First-principles data

amorphous oxide with a metal composition of In:Ga:Zn = 2:1:3, In atom (bonded to 5 O; 2.97 Å from the defect) at an O vacancy (charge 0; the missing O was bonded to 2 In and 1 Zn; nearest metals In at 2.0 Å, Zn at 2.3 Å, In at 2.6 Å, Zn at 2.6 Å and In at 3.0 Å) by r2SCAN meta-GGA (remark: such values missed their lab check, which had only other elements; a learned potential made the glass; it may ionize in a larger cell) -> ¹¹⁵In quadrupolar coupling constant C_Q -141 MHz, electric-field-gradient (EFG) asymmetry η 0.82
monoclinic HfO2, fluorine substitutional on oxygen adjacent to a silicon substitutional on hafnium (F_O–Si_Hf), charge 0, spin 1/2, on the O site with 3 Hf at a mean 2.08 Å, about C1 symmetry, nucleus: O with 1 Si at 1.72 Å and 3 Hf at 2.19 to 2.37 Å, 1.72 Å from the atom with the most spin by PBEsol on HSE06 geometries -> a_iso(¹⁷O) -44.6 MHz, anisotropic part b of the ¹⁷O hyperfine interaction (A∥ = a_iso + 2b) -5.71 MHz, ¹⁷O nuclear quadrupole coupling e²Qq/h -2.84 MHz, spin-up minus spin-down electron count in the atom's Voronoi cell 0.041 electrons
fluorinated m-ZrO2(-111) with 18.0 F/nm², ligand transfer F* + AlCl(CH3)2 → Cl* + AlF(CH3)2, which hands Cl to a top Zr atom (originally bonded to 5 F and 3 O; already with 2 Cl in place of as many F), in-plane supercell area: 1.33 nm2 by HSE06-D3(BJ)//r2SCAN+rVV10 (remark: r2SCAN+rVV10 missed its lab check on barriers; the starting surface has a lower form; the surface is metastable, as it has a lower form) -> reaction barrier with respect to the adsorbed reactant 0.85 eV, TS energy relative to separated reactants -0.68 eV, reverse reaction barrier with the products still adsorbed 0.38 eV
SiH4(ads) → SiH3(ads) + H(ads) on TaSi2(10-12) (Si termination, Cl precoverage 9.2 nm⁻²), periodic surface cell of 1.53 square nanometres by optB88-vdW//rev-vdW-DF2 (remark: the same calculation in rev-vdW-DF2 missed its lab check on clean surfaces' barriers; the layer has a lower arrangement that the search missed; the surface itself rearranges; the layer rearranges into a higher form than its reference, and a lower one may exist; may include a further rebuilding of the surface; the layer is metastable; it binds differently on the clean surface) -> ETS(covered) − ETS(clean), both relative to the gas phase 1.55 eV